Calculated properties

crystal; symmetry; case; functional; remark; result
monoclinic zirconium dioxide; No. 14; interstitial H atom neighboring a vacancy on the O sublattice, charge -2, spin 1/2, on the O site with 4 Zr at a mean 2.21 Å, about C1 symmetry, nucleus: Zr with 1 H at 2.07 Å and 6 O at 2.07 to 2.31 Å, 3.27 Å from the atom with the most spin; HSE06 hybrid DFT; not checked against measurements; "quadrupolar coupling constant of ⁹¹Zr 25.3 MHz; electric field gradient asymmetry parameter 0.80"
HfZrO4; Pc; N on O's site next to a vacancy of O, polar orthorhombic phase, Hf and Zr in alternate (001) planes, charge 0, spin 1/2, on the O site with 1 Hf and 2 Zr at a mean 2.11 Å and the O site with 2 Hf and 2 Zr at a mean 2.19 Å, about C1 symmetry, nucleus: Zr with 5 O at 2.04 to 2.26 Å and 1 N at 2.07 Å, 3.93 Å from the atom with the most spin; r2SCAN on HSE06 geometries; -; "quadrupolar coupling constant of ⁹¹Zr -42.0 MHz; spin density integrated over the atom's Voronoi cell 0.133 electrons"